First-principles data

the reaction BHBr2* → BHBr* + Br* on Mo(111) / optB88-vdW//rev-vdW-DF2 (remark: the same calculation in rev-vdW-DF2 missed its lab check; a reactant or product has no intact minimum; further bonds break past the saddle) / reaction barrier measured from the adsorbed reactant: 0.06 eV / apparent activation energy relative to the gas-phase reactant: -2.84 eV
reaction Si(CH3)(OC(CF3)(CHC(CF3)(O)))* → hfac* + SiCH3* on Ru(0001), hfac: hexafluoroacetylacetonate / rev-vdW-DF2 (remark: this method missed its lab check) / reaction barrier measured from the adsorbed reactant: 0.28 eV